| crystal | symmetry | method | heat of formation [eV per atom] |
|---|---|---|---|
| TaNbO4 | C2/m, no. 12 | r²SCAN | -2.82 |
| ZrMoO4 | I41/amd | r2SCAN+rVV10 | -2.86 |